amorphous Si18.1Al8.7Zr8O65.2 | r2SCAN+rVV10 (remark: a learned potential made the glass) | Cahill-Pohl lower limit to the thermal conductivity at 300 K 1.0 W/(m K) | κ_min (Cahill-Pohl, high-T limit) 1.2 W/(m K) | longitudinal sound velocity vl 5.80 km/s | transverse sound velocity vt 3.25 km/s
amorphous Si80Zn12P8 oxide | r2SCAN+rVV10 (remark: a learned potential made the glass; the cells have voids) | Cahill-Pohl lower limit to the thermal conductivity at 300 K 0.91 W/(m K) | κ_min (Cahill-Pohl, high-T limit) 1.0 W/(m K) | longitudinal sound velocity vl 5.09 km/s | transverse sound velocity vt 3.00 km/s